We ran PET-OMat-S (machine-learned potential) on V5Cr (Cmmm) and found that its ΔEf is 0.0 eV per atom.
We ran DFT (PBEsol) on Sc4AuGa3 (P4/mmm) and found that its V/N is 19 Å³ per atom.
When YNi2Cu4 (I4/mmm) is calculated with DFT (PBEsol), the elastic constant C33 is 270.0 GPa, the elastic constant C44 is 50.33 GPa, the Poisson's ratio (Hill) is 0.337, the polycrystalline P-wave velocity is 5.118 km s⁻¹, the S-wave velocity of the polycrystalline material is 2.538 km s⁻¹ and the ΘD (elastic) is 359.9 K.
When SnTe (P3m1) is calculated with r²SCAN+rVV10, the crystallographic density Dx is 5.726 g/cm3, the avg. NN distance rNN is 2.952 Å, the unit-cell edge length a is 4.190 Å and the average of the 3 shortest interatomic distances from the Te site is 2.952 Å. Experiment gives SnTe (Fm-3m) a density of 6.45 g/cm³ (298 K).